Simulation summary

Co3NiSi4 (P2_1), (100) plane strained biaxially by +4.5% / DFT-PBE / V/N: 11.7 A^3/atom